A substitutional C impurity at the B site (C_B) in tetragonal Sc2Rh4Pt2B in #139 (1 in 4) was studied in r²SCAN, where its substitution energy equals 1.4 eV.

Within Hartree-Fock, tetragonal NaMgAsO4 in #82 is found to have a calculated widest gap near the Fermi level of 14.38 eV and a calculated gap between filled and empty levels of 14.38 eV.

The (11-20) surface of HgZn2S2Se in P3m1 (7.9 Å film) was studied in GGA-PBEsol, where its surface energy equals 0.3 J/m2.

A substitutional W impurity at the Ni site (W_Ni) in B2 nickel monoaluminide in #221 (1 in 16) was studied in HSE, where its density of states within about 0.4 eV of the Fermi level equals 0.333 states/eV per atom.

Within PET-MAD-S 1.6 (machine-learned potential), SnGe2 in I41/amd is found to have a formation energy of 0.0 eV/atom.

Within HISS, trigonal HfTi2SiC4(11-20) in #156 (5.0 Å film) is found to have a calculated smallest direct gap of 1.534 eV.

Within HSE, MgAlInTe4 in Ama2 is found to have a formation energy of -0.6 eV/atom.

A substitutional As impurity at the P site (As_P) (next to 4 Ga) in tetragonal InGa7P8 in #119 (1 in 16) was studied in DFT-LDA, where its calculated widest gap near the Fermi level equals 1.194 eV and its calculated gap between filled and empty levels equals 1.194 eV.